| compound | symmetry | system | lab value | functional | remark | result |
|---|---|---|---|---|---|---|
| Mn | Fm-3m | (001) surface, 7.0 Å film | - | DFT (PBE) | doubtful | density of states within about 0.2 eV of the Fermi energy 1.918 states/eV per atom |
| WC-type niobium nitride | - | (11$\bar{2}$0) surface plane, 5.9 Å film | - | r2SCAN meta-GGA | doubtful: it includes the strain energy of another functional's geometry | surface energy per unit area 3.1 J m⁻² |
| ordered AlP$_{0.6}$Sb$_{0.4}$ | I$\bar{4}$m2 | (100) surface plane, 6.1 Å film | - | PET-OMat-S+D3(BJ) (machine-learned potential) | - | surface energy per unit area 0.9 J m⁻² |
| magnesium titanate | C2/m | - | MgTiO3 (R-3): band gap 3.7 eV (298 K) | DFT (PBE) | - | theoretical band gap E$_g$ 2.7 eV |
| Ge$_3$C | R3m | - | - | PET-OMat-S (machine-learned potential) | without LO-TO splitting | highest phonon wavenumber at q = 0 (without LO–TO splitting) 595 1/cm |
| LuAg | Pm-3m | Ni substituting for Ag, 1 in 16 | - | DFT (PBE) | - | density of states within about 0.4 eV of the Fermi energy 0.597 states/eV per atom |
| Be$_2$Mn | P6$_3$/mmc | (10$\bar{1}$0) surface plane, 10.7 Å film | - | DFT (PBE) | doubtful: it includes the strain energy of another functional's geometry | surface energy per unit area 3.5 J m⁻² |
| ordered Si$_{0.5}$Ge$_{0.5}$ | Pmma | (100) surface plane, 3.9 Å film, hydrogen-capped | - | DFT (PBEsol) | - | distance between the slab's top and bottom atomic planes, not counting H 1.933 Å; smallest separation between two non-hydrogen atoms 2.338 Å |